DFT results

Within r2SCAN meta-GGA, Ba2GeIr3O12 [R-3m, rhombohedral] is found to have a quadrupole coupling size (Ge) of 0.603 MHz, a highest NQR line (Ge) of 0.101 MHz, a field gradient Vzz (Ir) of -24.5 ×10²¹ V/m², a field gradient's asymmetry (Ir) of 0.12, a quadrupole coupling size (Ir) of 482 MHz and a highest NQR line (Ir) of 242 MHz.

the Bi(01-12)–single-layer WS2 interface was studied in r2SCAN+rVV10, where its spacing equals 3.372 Å.

Within r2SCAN with HSE06 band edges, oxygen replacing nitrogen in ordered ZnSn0.5Si0.5N2 [Pmn21, orthorhombic] (Wyckoff 2a, (x, y, z) = (0, 0.68, 0.33), μi fixed by the compound's decomposition products) is found to have a formation energy with Fermi level in mid gap of 0.13 eV.

Within r2SCAN + SOC, ScZrMnNi3 [R3m, rhombohedral] is found to have an orbital moments (spins along a, Mn) of 0.018 μB.